DFT results

crystal	space group	system	functional	remark	result
CuIr2W	No. 139	-	r2SCAN+SOC	-	density of states within about 0.2 eV of the Fermi level 0.422 states/eV per atom; mean Fermi velocity 5.839 10⁵ m/s
VZrN2	No. 51	using the ZrTiN2 cell parameters	r2SCAN	-	density of states within about 0.2 eV of the Fermi level 0.341 states/eV per atom; spin polarisation near the Fermi level 19.11 %; largest spin moment on one atom 1.199 μB
AuGeTe4	No. 12	(010) plane strained biaxially by -1.2%	HSE06	-	density of states within about 0.2 eV of the Fermi level 0.370 states/eV per atom; energy relative to the unstrained cell 1.693 meV/atom; mean in-plane stress, positive in tension -0.748 GPa
Y2NBi	No. 129	-	PBEsol	-	density of states within about 0.2 eV of the Fermi level 0.112 states/eV per atom; shear modulus (Hill average) 33.10 GPa; Young's modulus (Hill average) 86.83 GPa; elastic constant C11 129.6 GPa; elastic constant C12 105.5 GPa; elastic constant C13 25.07 GPa
Sn2AuSrSi	No. 107	-	r2SCAN+rVV10	-	density of states within about 0.2 eV of the Fermi level 0.218 states/eV per atom
Zr3Mg	No. 139	-	r2SCAN	-	density of states within about 0.2 eV of the Fermi level 0.780 states/eV per atom; mean Fermi velocity 2.494 10⁵ m/s; Drude plasma energy (mean over directions) 2.340 eV; Drude plasma energy (in the basal plane) 2.321 eV; resistivity times mean free path, ρλ (mean over directions) 29.75 10⁻¹⁶ Ω m²; resistivity times mean free path, ρλ (in the basal plane) 30.95 10⁻¹⁶ Ω m²
Ta6O	No. 12	under biaxial strain of +2.4% in the (001) plane, other dimensions fixed	optB88-vdW	-	density of states within about 0.2 eV of the Fermi level 0.554 states/eV per atom
NiCoGeSi	No. 31	using the IrNiGeSi cell parameters	PBEsol	doubtful	density of states within about 0.2 eV of the Fermi level 0.364 states/eV per atom
PtAu3	Pmm2	-	r2SCAN+SOC	-	density of states within about 0.2 eV of the Fermi level 0.425 states/eV per atom; mean Fermi velocity 7.148 10⁵ m/s
Ga3AgSc2	No. 25	at a pressure of 4 GPa	PBEsol	-	density of states within about 0.2 eV of the Fermi level 0.554 states/eV per atom
WNbTaSi6	No. 42	-	r2SCAN	-	density of states within about 0.2 eV of the Fermi level 0.244 states/eV per atom
rutile VO2	P42/mnm	at 10 GPa	PBEsol	-	density of states within about 0.2 eV of the Fermi level 0.498 states/eV per atom; spin polarisation near the Fermi level 69.78 %; largest spin moment on one atom 0.819 μB
Co4RhNb	No. 216	-	r2SCAN	-	density of states within about 0.2 eV of the Fermi level 0.974 states/eV per atom; spin polarisation near the Fermi level -55.17 %; largest spin moment on one atom 1.911 μB
Y3LuCo4	Cm	at 5 GPa	r2SCAN	-	density of states within about 0.2 eV of the Fermi level 0.844 states/eV per atom
TlMgO6Cl	No. 149	-	PBEsol	-	density of states within about 0.2 eV of the Fermi level 0.503 states/eV per atom; shear modulus (Hill average) 31.16 GPa; Young's modulus (Hill average) 85.70 GPa; elastic constant C11 215.0 GPa; elastic constant C12 109.5 GPa; elastic constant C13 56.58 GPa
Sb3GaS4Te2	Cm	-	revTPSS	-	density of states within about 0.2 eV of the Fermi level 0.283 states/eV per atom
CuNi2Ta	No. 119	using the ZrNi2Cu cell parameters	r2SCAN+rVV10	-	density of states within about 0.2 eV of the Fermi level 0.719 states/eV per atom; mean Fermi velocity 2.306 10⁵ m/s; spin polarisation near the Fermi level 27.95 %; largest spin moment on one atom 0.172 μB
Ta2Co	I4/mcm	-	MS0	doubtful: the average over energy may be far from the value at the Fermi level itself, and can even change the other way	density of states within about 0.2 eV of the Fermi level 0.860 states/eV per atom
RuTa3	No. 123	-	rev-vdW-DF2	-	density of states within about 0.2 eV of the Fermi level 0.440 states/eV per atom; mean Fermi velocity 5.555 10⁵ m/s
Sn4CuNi	No. 123	-	HSE06	-	density of states within about 0.2 eV of the Fermi level 0.339 states/eV per atom
AgRhMoW	No. 47	-	HSE06	-	density of states within about 0.2 eV of the Fermi level 0.710 states/eV per atom; mean Fermi velocity 4.193 10⁵ m/s; shear modulus (Hill average) 89.73 GPa; Young's modulus (Hill average) 241.2 GPa; Poisson's ratio (Hill average) 0.344; longitudinal speed of sound in a polycrystal 5.285 km/s
GaZnRhIr	No. 216	(110) plane strained biaxially by -1.5%	r2SCAN+SOC	-	density of states within about 0.2 eV of the Fermi level 0.238 states/eV per atom; mean Fermi velocity 9.040 10⁵ m/s; energy relative to the unstrained cell 7.951 meV/atom; mean in-plane stress, positive in tension -6.540 GPa
Ga2Zn2MgBa	No. 164	-	PBEsol	-	density of states within about 0.2 eV of the Fermi level 0.432 states/eV per atom; shear modulus (Hill average) 33.16 GPa; Young's modulus (Hill average) 82.10 GPa; elastic constant C11 111.3 GPa; elastic constant C12 32.98 GPa; elastic constant C13 25.97 GPa
PtRh3Mo4	No. 42	-	LAK	-	density of states within about 0.2 eV of the Fermi level 0.620 states/eV per atom